DFT results

Within HSE06, ordered BaMgSe$_{0.5}$S$_{1.5}$ [Pmm2, #25] is found to have a mean Se NN distance of 2.595 Å.
Sb$_{3}$GaSe$_{2}$S$_{2}$Te$_{2}$ [Cm, #8] was studied in rVV10, where its mean Se NN distance equals 2.532 Å and its mean S NN distance equals 2.500 Å.
LaAlSe2 [P21/m] was studied in r2SCAN, where its mean Se NN distance equals 2.591 Å.
ordered YInSe$_{2.5}$S$_{0.5}$ [Cm, #8] was studied in r²SCAN+D3(BJ), where its mean Se NN distance equals 2.647 Å and its mean S NN distance equals 2.532 Å.
Within r2SCAN, Cs2NaTaTe2Se2 [C2] is found to have a mean Se NN distance of 2.390 Å and a mean Te NN distance of 2.641 Å.
BaAg2SiSe3S [Cm] was studied in HSE06, where its mean Se NN distance equals 2.276 Å and its mean S NN distance equals 2.121 Å.